DFT results

RbNbCl6 (R-3, #148), (11-20) surface plane, 9.4 Å film
functional: N12-SX
E_vac − E_CBM: 4.70 eV

Hf3PtS8, neutral vacancy on the Hf sublattice (site 1 of 2) in a sheet, 36-atom cell
functional: HISS
E_vac − E_CBM: 6.76 eV